(100) Au₂Zr surface (I4/mmm), 8.9-Å-thick slab
functional: BEEF-vdW
calculated bandgap energy: 0.00 eV